We ran RPBE on r2SCAN geometries on dissolved Ca in Pd2Si (P-62m) (rich limits set by the pure elements or spontaneous vacancies, ignoring other compounds) (remark: the same calculation in r2SCAN missed its lab check; this route is in doubt) and found that its activation energy for Pd-vacancy-mediated diffusion at equilibrium under Pd-rich conditions, referenced to the most stable site is 3.39 eV and its activation energy for Pd-vacancy-mediated diffusion at equilibrium under Si-rich conditions, referenced to the most stable site is 1.16 eV.